Ba₂ZrSnO₆ (space group Fm3̄m) by LDA => highest zone-centre vibration of the computed cell 793.9 cm⁻¹
K₂Ba₂GaBO₆ (space group Cm) by HSE06 => highest zone-centre vibration of the computed cell 1236 cm⁻¹
ordered Hf₀.₅Ti₀.₅GeO₄ (space group I4̄) by r²SCAN => highest zone-centre vibration of the computed cell 808.8 cm⁻¹, energy of mixing from HfGeO4 and TiGeO4 in the I41/a structure 14.93 meV/atom
InGaB₃As₅ (space group Cm) by GGA-PBEsol => highest zone-centre vibration of the computed cell 602.5 cm⁻¹, energy of mixing from InGa4As5 and InB4As5 in the Imm2 structure 61.41 meV/atom
Na₃Ir₃SeS₅ (space group Cm) by r²SCAN => highest zone-centre vibration of the computed cell 354.4 cm⁻¹, energy of mixing from NaIrS2 and NaIrSe2 in the R-3m structure 6.161 meV/atom
BaAlGaB₂O₇ (space group R3) by r²SCAN => highest zone-centre vibration of the computed cell 1299 cm⁻¹
NaAlTe₂ (space group I4/mcm) by r²SCAN => highest zone-centre vibration of the computed cell 344.2 cm⁻¹
Sc₂CuAgSn₂S₆ (space group Cm) by HSE06 => highest zone-centre vibration of the computed cell 355.5 cm⁻¹
SrAgCuSi2 (space group F222) by MACE-MPA-0 (machine-learned potential) => highest zone-centre vibration of the computed cell 374.6 cm⁻¹
InGaS₃ (space group Cmc2₁) by rVV10 => highest zone-centre vibration of the computed cell 360.3 cm⁻¹
Tl₃VSe₄ (space group I4̄3m) by r²SCAN => highest zone-centre vibration of the computed cell 374.4 cm⁻¹
Cs2CaICl3 (space group Immm) by GGA-PBEsol => highest zone-centre vibration of the computed cell 254.3 cm⁻¹
CuGa₂AsS₂ (space group I4̄m2) by PET-MAD-S 1.6 (machine-learned potential) => highest zone-centre vibration of the computed cell 334.0 cm⁻¹
Ba₄HfSnO₈ (space group Cmmm) by r²SCAN => highest zone-centre vibration of the computed cell 762.8 cm⁻¹, energy of mixing from Ba2SnO4 and Ba2HfO4 in the I4/mmm structure -5.127 meV/atom
tungstic oxide (space group P4/nmm), -3.6% biaxial strain parallel to (100) by r²SCAN (remark: doubtful: the cell's symmetry or starting geometry may have kept it from a lower structure) => highest zone-centre vibration of the computed cell 1083 cm⁻¹, energy relative to the unstrained cell 61.69 meV/atom, mean in-plane stress, positive in tension -3.795 GPa
In5As2PSO2 (space group Pmm2) by r²SCAN (remark: doubtful: differences from other cells or methods may come from unequal k-meshes, smearings or other settings) => highest zone-centre vibration of the computed cell 508.6 cm⁻¹